orthorhombic HfRhPdCu in Pmmm, #47 | r2SCAN | B_0 196 GPa
CoV2O6 in P21/c | r2SCAN+U | B_0 121 GPa
orthorhombic ordered MnGa0.5Al0.5 in Pmmm, #47 | r2SCAN | B_0 101 GPa
YCo2AlC in Cmcm | r2SCAN | B_0 149 GPa
triclinic C10H14MnO9 in P-1, #2 | r2SCAN+rVV10 | B_0 26 GPa
monoclinic TiTa2W2Mo4 in C2/m, #12 | r2SCAN | B_0 244 GPa
orthorhombic CaLaPd2Al4 in Amm2, #38 | r2SCAN | B_0 70 GPa
hexagonal YRh3Cu2 in P6/mmm, #191 | r2SCAN | B_0 167 GPa
monoclinic BiSn3S6 in P21/m, #11 | r2SCAN+rVV10 | B_0 34 GPa
cubic CoSc2O4 in Fd-3m, #227 | r2SCAN+U | B_0 165 GPa
rhombohedral Rb4ZnSb2 in R-3m, #166 | r2SCAN+rVV10 | B_0 13 GPa
cubic BiPdS in P213, #198 | r2SCAN | B_0 91 GPa
hexagonal Y3Mg3Pd2Au in P-62m, #189 | r2SCAN | B_0 76 GPa
hexagonal VMo3Se8 in P-6m2, #187 | r2SCAN+rVV10 | B_0 48 GPa
monoclinic CoNi2Ir in P2/m, #10 | r2SCAN | B_0 245 GPa
HfAgGe2 in P4/nmm | r2SCAN | B_0 120 GPa
Y2TiPd3Ga4 in P-4m2 | r2SCAN | B_0 112 GPa
orthorhombic La3Al2Ge2 in Immm, #71 | r2SCAN | B_0 66 GPa
hexagonal Ti5Ga3S in P63/mcm, #193 | r2SCAN | B_0 129 GPa
monoclinic Ca2SnMoO6 in P21/c, #14 | r2SCAN | B_0 173 GPa
rhombohedral Ag2Ta4O11 in R-3c, #167 | r2SCAN | B_0 187 GPa
monoclinic CuMnInSe3 in Cm, #8 | r2SCAN+rVV10 | B_0 60 GPa
double perovskite La2NiIrO6 | r2SCAN+U | B_0 172 GPa
hexagonal La2Ni3Ga in P63/mmc, #194 | r2SCAN | B_0 85 GPa
tetragonal sodium alanate in I41/a, #88 | r2SCAN | B_0 21 GPa
PrCuAl3 in I4mm | r2SCAN | B_0 89 GPa
monoclinic MnAu2F8 in P21/c, #14 | r2SCAN+U | B_0 22 GPa
hexagonal BaSnSi3O9 in P-6c2, #188 | r2SCAN | B_0 119 GPa
Ca2CuRh3O8 in Cm | r2SCAN | B_0 126 GPa
Sr3AlSb3 in Cmce | r2SCAN+rVV10 | B_0 39 GPa; vs experiment: bulk modulus = 34.2 GPa (speed of sound)
rhombohedral AgBiIn4S8 in R3m, #160 | r2SCAN | B_0 67 GPa
tetragonal Cu2FeInSe4 in I-42m, #121 | r2SCAN | B_0 66 GPa